Computed values

## α-cristobalite SiO2(101) with 4.9 single silanols per nm², reaction O-H* + Hf(OMe)4 → O-Hf(OMe)3* + MeOH (first ligand exchange), 1.63 nm² cell
RPBE//r²SCAN+rVV10 results
remark: r2SCAN+rVV10 missed its lab check on barriers
activation energy from the adsorbed state: 0.02 eV
transition state energy with respect to the isolated reactants: 0.14 eV
energy barrier of the reverse surface reaction, from adsorbed products: 0.56 eV
overall kinetic barrier for reaction and desorption (largest cumulative climb between any state and a later one): 0.23 eV

## Si(111) with one F bonded to every outermost Si atom, etch step (*Si)3SiF + HF(g) → (*Si)2SiF2 + *SiH (HF breaking the Si-Si back bond), 1.15 nm² cell
RPBE//r²SCAN+rVV10 results
remark: r2SCAN+rVV10 missed its lab check on barriers
activation energy from the adsorbed state: 1.76 eV
TS energy relative to separated reactants: 1.93 eV
transition-state energy relative to the final state, ETS − EFS: 1.83 eV
overall energy barrier (largest energy rise from any state to any later state): 1.93 eV